surface-bound SiHCl3 on (10-11)-oriented hexagonal MoSi2 with silicon termination by detailed balance with unit sticking on r²SCAN+rVV10//rev-vdW-DF2 (remark: the same calculation in rev-vdW-DF2 missed its lab check on binding energies) -> lg(k_des/s⁻¹) at T = 200 °C 12.0, lg(k_des/s⁻¹) at T = 300 °C 12.6, lg(k_des/s⁻¹) at T = 400 °C 13.0
HN(CH3)2/Co(0001) adsorption system by detailed balance with unit sticking on rev-vdW-DF2 (remark: this method missed its lab check on binding energies) -> lg(k_des/s⁻¹) at T = 200 °C 6.1, lg(k_des/s⁻¹) at T = 300 °C 7.9, lg(k_des/s⁻¹) at T = 400 °C 9.2
SiI2/NiSi(010) (Ni/Si-terminated, axis convention b < a < c) by detailed balance with unit sticking on RPBE//rev-vdW-DF2 (remark: the same calculation in rev-vdW-DF2 missed its lab check on binding energies) -> lg(k_des/s⁻¹) at T = 200 °C -3.7, lg(k_des/s⁻¹) at T = 300 °C 0.0, lg(k_des/s⁻¹) at T = 400 °C 2.5
C2H4 adsorbed on Mo(110) by detailed balance with unit sticking on rev-vdW-DF2 (remark: this method missed its lab check on binding energies) -> lg(k_des/s⁻¹) at T = 200 °C -2.2, lg(k_des/s⁻¹) at T = 300 °C 1.1, lg(k_des/s⁻¹) at T = 400 °C 3.4
CH2NH adsorbed on Si/Ti-terminated Ti5Si3(0001) by detailed balance with unit sticking on r²SCAN+rVV10//rev-vdW-DF2 (remark: the same calculation in rev-vdW-DF2 missed its lab check on binding energies; run without spin, with rev-vdW-DF2's change with spin added; the program warned about an electronic state) -> lg(k_des/s⁻¹) at T = 200 °C -13.9, lg(k_des/s⁻¹) at T = 300 °C -8.4, lg(k_des/s⁻¹) at T = 400 °C -4.5
Ni(PF3)4 adsorbed on Al/Ni-terminated NiAl(110) by detailed balance with unit sticking on optB88-vdW//rev-vdW-DF2 (remark: the same calculation in rev-vdW-DF2 missed its lab check on binding energies) -> lg(k_des/s⁻¹) at T = 200 °C 11.5, lg(k_des/s⁻¹) at T = 300 °C 12.5, lg(k_des/s⁻¹) at T = 400 °C 13.2
Ti(CH3)Cl3 on the Si-terminated C49-TiSi2(021) surface (a < c < b) by detailed balance with unit sticking on r²SCAN+rVV10//rev-vdW-DF2 (remark: the same calculation in rev-vdW-DF2 missed its lab check on binding energies) -> lg(k_des/s⁻¹) at T = 200 °C 11.8, lg(k_des/s⁻¹) at T = 300 °C 12.4, lg(k_des/s⁻¹) at T = 400 °C 12.9
Hhfac adsorbed on Ru(0001), Hhfac: hexafluoroacetylacetone (enol) by detailed balance with unit sticking on rev-vdW-DF2 (remark: this method missed its lab check on binding energies) -> lg(k_des/s⁻¹) at T = 200 °C -4.7, lg(k_des/s⁻¹) at T = 300 °C -0.5, lg(k_des/s⁻¹) at T = 400 °C 2.4
AlH3(N(CH3)3) on the Al-terminated Al3Ti(110) surface by detailed balance with unit sticking on optB88-vdW//rev-vdW-DF2 (remark: the same calculation in rev-vdW-DF2 missed its lab check on binding energies) -> lg(k_des/s⁻¹) at T = 200 °C 3.5, lg(k_des/s⁻¹) at T = 300 °C 6.0, lg(k_des/s⁻¹) at T = 400 °C 7.7
CH3C(CH3)NH/W(110) adsorption system by detailed balance with unit sticking on optB88-vdW//rev-vdW-DF2 (remark: the same calculation in rev-vdW-DF2 missed its lab check on binding energies) -> lg(k_des/s⁻¹) at T = 200 °C -5.1, lg(k_des/s⁻¹) at T = 300 °C -1.0, lg(k_des/s⁻¹) at T = 400 °C 1.8
Si-terminated TiSi(210) (lattice constants b < c < a) with adsorbed HCN by detailed balance with unit sticking on r²SCAN+rVV10//rev-vdW-DF2 (remark: the same calculation in rev-vdW-DF2 missed its lab check on binding energies) -> lg(k_des/s⁻¹) at T = 200 °C -2.9, lg(k_des/s⁻¹) at T = 300 °C 0.6, lg(k_des/s⁻¹) at T = 400 °C 3.0
PtF6(ads) on PtSi(011) (b < a < c setting) with outermost Si layer by detailed balance with unit sticking on r²SCAN+rVV10//rev-vdW-DF2 (remark: the same calculation in rev-vdW-DF2 missed its lab check on binding energies; some starts fell apart, so it may be short-lived) -> lg(k_des/s⁻¹) at T = 200 °C -59.9, lg(k_des/s⁻¹) at T = 300 °C -46.6, lg(k_des/s⁻¹) at T = 400 °C -37.3
SiO on Ru/Si-terminated RuSi(110) (CsCl prototype) by detailed balance with unit sticking on r²SCAN+rVV10//rev-vdW-DF2 (remark: the same calculation in rev-vdW-DF2 missed its lab check on binding energies; a pose that displaces a surface atom is lower) -> lg(k_des/s⁻¹) at T = 200 °C -8.3, lg(k_des/s⁻¹) at T = 300 °C -4.2, lg(k_des/s⁻¹) at T = 400 °C -1.3
HCN on Si-terminated CoSi2(111) by detailed balance with unit sticking on r²SCAN+rVV10//rev-vdW-DF2 (remark: the same calculation in rev-vdW-DF2 missed its lab check on binding energies) -> lg(k_des/s⁻¹) at T = 200 °C 0.4, lg(k_des/s⁻¹) at T = 300 °C 3.3, lg(k_des/s⁻¹) at T = 400 °C 5.3
AlBr2Cl adsorbed on Al-terminated γ-TiAl(110) by detailed balance with unit sticking on RPBE//rev-vdW-DF2 (remark: the same calculation in rev-vdW-DF2 missed its lab check on binding energies) -> lg(k_des/s⁻¹) at T = 200 °C 4.7, lg(k_des/s⁻¹) at T = 300 °C 6.8, lg(k_des/s⁻¹) at T = 400 °C 8.2
AlCl3/Rh(111) adsorption system by detailed balance with unit sticking on RPBE//rev-vdW-DF2 (remark: the same calculation in rev-vdW-DF2 missed its lab check on binding energies; some starts fell apart, so it may be short-lived) -> lg(k_des/s⁻¹) at T = 200 °C 7.1, lg(k_des/s⁻¹) at T = 300 °C 8.6, lg(k_des/s⁻¹) at T = 400 °C 9.7
SiI2 adsorbed on Si-terminated ZrSi2(021) (axes c < a < b) by detailed balance with unit sticking on r²SCAN+rVV10//rev-vdW-DF2 (remark: the same calculation in rev-vdW-DF2 missed its lab check on binding energies) -> lg(k_des/s⁻¹) at T = 200 °C -11.8, lg(k_des/s⁻¹) at T = 300 °C -6.8, lg(k_des/s⁻¹) at T = 400 °C -3.3
Al(C2H5)2Cl on Al-terminated Al3Ta(110) by detailed balance with unit sticking on optB88-vdW//rev-vdW-DF2 (remark: the same calculation in rev-vdW-DF2 missed its lab check on binding energies; some starts fell apart, so it may be short-lived) -> lg(k_des/s⁻¹) at T = 200 °C 1.0, lg(k_des/s⁻¹) at T = 300 °C 4.0, lg(k_des/s⁻¹) at T = 400 °C 6.1
SiHBr3 adsorbed on the Si-terminated (112) surface of tetragonal WSi2 by detailed balance with unit sticking on rev-vdW-DF2 (remark: this method missed its lab check on binding energies) -> lg(k_des/s⁻¹) at T = 200 °C 12.0, lg(k_des/s⁻¹) at T = 300 °C 12.8, lg(k_des/s⁻¹) at T = 400 °C 13.3
H2O on Si-terminated Mo3Si(110) by detailed balance with unit sticking on rev-vdW-DF2 (remark: this method missed its lab check on binding energies) -> lg(k_des/s⁻¹) at T = 200 °C 9.9, lg(k_des/s⁻¹) at T = 300 °C 10.8, lg(k_des/s⁻¹) at T = 400 °C 11.4
HN(CH3)2 on N-terminated ε-TaN(10-11) by detailed balance with unit sticking on rev-vdW-DF2 (remark: this method missed its lab check on binding energies) -> lg(k_des/s⁻¹) at T = 200 °C -2.6, lg(k_des/s⁻¹) at T = 300 °C 0.8, lg(k_des/s⁻¹) at T = 400 °C 3.1
adsorbed CH3NH2 on Al/Co-terminated CoAl(110) by detailed balance with unit sticking on r²SCAN+rVV10//rev-vdW-DF2 (remark: the same calculation in rev-vdW-DF2 missed its lab check on binding energies; the slab's lower magnetic state isn't used) -> lg(k_des/s⁻¹) at T = 200 °C 4.0, lg(k_des/s⁻¹) at T = 300 °C 6.2, lg(k_des/s⁻¹) at T = 400 °C 7.7
SiH3I on Si-terminated TaSi2(10-12) by detailed balance with unit sticking on r²SCAN+rVV10//rev-vdW-DF2 (remark: the same calculation in rev-vdW-DF2 missed its lab check on binding energies) -> lg(k_des/s⁻¹) at T = 200 °C 11.5, lg(k_des/s⁻¹) at T = 300 °C 12.1, lg(k_des/s⁻¹) at T = 400 °C 12.5
I atom adsorbed on the Al-terminated RuAl(100) surface by detailed balance with unit sticking on RPBE//rev-vdW-DF2 (remark: the same calculation in rev-vdW-DF2 missed its lab check on binding energies) -> lg(k_des/s⁻¹) at T = 200 °C -15.1, lg(k_des/s⁻¹) at T = 300 °C -10.0, lg(k_des/s⁻¹) at T = 400 °C -6.5
CH2CHCHCH2 on Al-terminated θ-CuAl2(001) by detailed balance with unit sticking on rev-vdW-DF2 (remark: this method missed its lab check on binding energies) -> lg(k_des/s⁻¹) at T = 200 °C -0.5, lg(k_des/s⁻¹) at T = 300 °C 2.9, lg(k_des/s⁻¹) at T = 400 °C 5.3
Ir(C2H4)2(acac)(ads) on Ir(211), acac: acetylacetonate by detailed balance with unit sticking on r²SCAN+rVV10//rev-vdW-DF2 (remark: the same calculation in rev-vdW-DF2 missed its lab check on binding energies) -> lg(k_des/s⁻¹) at T = 200 °C -21.9, lg(k_des/s⁻¹) at T = 300 °C -14.5, lg(k_des/s⁻¹) at T = 400 °C -9.4
MoF6 on Mo/N-terminated β-Mo2N(001) by detailed balance with unit sticking on RPBE//rev-vdW-DF2 (remark: the same calculation in rev-vdW-DF2 missed its lab check on binding energies) -> lg(k_des/s⁻¹) at T = 200 °C -10.2, lg(k_des/s⁻¹) at T = 300 °C -5.6, lg(k_des/s⁻¹) at T = 400 °C -2.4
adsorbed CH3F on Co/Si-terminated CoSi(100) by detailed balance with unit sticking on rev-vdW-DF2 (remark: this method missed its lab check on binding energies) -> lg(k_des/s⁻¹) at T = 200 °C 11.6, lg(k_des/s⁻¹) at T = 300 °C 12.1, lg(k_des/s⁻¹) at T = 400 °C 12.4
adsorbed AlCl2I on Al/Sc-terminated Al3Sc(111) by detailed balance with unit sticking on rev-vdW-DF2 (remark: this method missed its lab check on binding energies; some starts fell apart, so it may be short-lived) -> lg(k_des/s⁻¹) at T = 200 °C -5.8, lg(k_des/s⁻¹) at T = 300 °C -1.9, lg(k_des/s⁻¹) at T = 400 °C 0.8
Rh(Me-amd)(CO)2 adsorbed on Si-terminated MnP-type RhSi(011) (axes b < a < c), Me-amd: N,N'-dimethylacetamidinate by detailed balance with unit sticking on RPBE//rev-vdW-DF2 (remark: the same calculation in rev-vdW-DF2 missed its lab check on binding energies; some starts fell apart, so it may be short-lived) -> lg(k_des/s⁻¹) at T = 200 °C 3.5, lg(k_des/s⁻¹) at T = 300 °C 6.3, lg(k_des/s⁻¹) at T = 400 °C 8.3
Al(CH3CH(CH2)CH3)2(acac)(ads) on IrAl(110) (Al/Ir termination), acac: acetylacetonate by detailed balance with unit sticking on rev-vdW-DF2 (remark: this method missed its lab check on binding energies) -> lg(k_des/s⁻¹) at T = 200 °C 0.9, lg(k_des/s⁻¹) at T = 300 °C 4.6, lg(k_des/s⁻¹) at T = 400 °C 7.1
SiClI3 on Si-terminated NbSi2(10-12) by detailed balance with unit sticking on optB88-vdW//rev-vdW-DF2 (remark: the same calculation in rev-vdW-DF2 missed its lab check on binding energies) -> lg(k_des/s⁻¹) at T = 200 °C 8.4, lg(k_des/s⁻¹) at T = 300 °C 9.8, lg(k_des/s⁻¹) at T = 400 °C 10.8